Crystal	System	Theory	Remark	Initial-state O 1s core-level binding energy shift relative to the O average in the defect-free film [eV]	Defect-induced initial-state shift in the O 1s binding energy of the same atom [eV]
amorphous InGaZnO4 (cooled at 270 K/ps)	O atom (bonded to 1 In, 1 Ga and 2 Zn; 3.43 Å from the defect) at an O vacancy holding one H (charge +1; as H on metal; the missing O was bonded to 1 In and 3 Zn; nearest metals Zn at 1.9 Å, Zn at 1.9 Å, Zn at 2.3 Å, In at 2.4 Å and Ga at 3.6 Å)	r²SCAN	not checked against measurements; a learned potential made the glass; without the cell's charged background, about 0.2 eV higher per unit of positive charge; with the core hole its sign may differ	0.91	0.05